DFT results

Q: What does r2SCAN+rVV10 give for a surface O atom (bonded to Ge, and to B of the adsorbate; level with the adsorbate-free surface's top heavy atom) beside the adsorbed product of the step O-H* + BCl3 → O-BCl2* + HCl on dimerized Ge(100) (2×1) fully covered by OH/H pairs, one per dimer, with the OH groups in line along one side of the row (surface concentration Γ = 0.78 nm⁻²) (remark: the product may have lower forms)?
A: The oxygen–germanium bond length is 1.84 angstrom and the O–B bond length to the adsorbate is 1.32 angstrom.